Computed values

crystal & space group & system & functional & remark & result & expt. \\
\hline
Zn₂SiO₄-III & - & - & DD-RSH-CAM & - & theoretical lowest direct band-gap energy E_dir 7.089 eV & Zn2SiO4 (willemite, R-3): band gap = 5.4 eV \\
MgRhNiIn & F-43m & - & WC & - & theoretical energy gap 0.0 eV & - \\
HfTaCu & P4/nmm & - & r2SCAN meta-GGA & - & wavenumber of the lowest-lying optical phonon at the Brillouin zone centre (negative if imaginary) 68.93 cm⁻¹ & - \\
As₂Te₂Se & Immm & - & DFT-LDA & without LO-TO splitting & top zone-centre optical mode 186 cm⁻¹ & - \\
Ba₄PbO₅ & I4 & - & HSE06 hybrid DFT & - & formation energy per atom -2.3 eV atom⁻¹ & - \\
BeZnSe₂ & I4̄2d & - & DFT (PBEsol) & - & max. Γ phonon freq. (computed cell) 522.7 cm⁻¹ & - \\
Sr₂AgSb & R3̄m & - & MACE-MPA-0 (machine-learned potential) & - & polycrystalline shear modulus in the Voigt-Reuss-Hill approximation 15.92 GPa; Young's modulus (Voigt–Reuss–Hill average) 39.98 GPa; ν_VRH 0.256; polycrystalline longitudinal sound velocity 3.036 km s⁻¹; speed of sound (shear waves, polycrystal) 1.740 km s⁻¹; elastic Debye temperature θD 181.3 K & - \\
KCl & - & with the lattice vectors of TlCl & GW (G0W0 from PBE) & - & theoretical energy gap 8.1 eV & unstrained KCl (rocksalt, Fm-3m): band gap = 8.4 eV \\
SrYNO & P4/mmm & on the lattice of CaYNO & WC & - & electronic DOS in a window of about ±0.2 eV centered on the Fermi energy 0.008 states/eV per atom & - \\
Li4BaN2 & I41/amd & - & PBEsol+D3 & - & hole effective mass mh* harmonically averaged over directions 1.923 mₑ & - \\
MnPt₂Ga & P4/mmm & - & HSE06 hybrid DFT & not the ground state; without LO-TO splitting & top zone-centre optical mode 227 cm⁻¹ & - \\
ordered In₀.₅Al₁.₅NAs & P3m1 & ε_biax = +1% in the (112̄0) plane & r2SCAN meta-GGA & - & electronic DOS in a window of about ±0.2 eV centered on the Fermi energy 0.060 states/eV per atom; E_strained − E_unstrained 1.882 meV/atom; average in-plane stress (σxx + σyy)/2 (tensile > 0) 1.706 GPa & - \\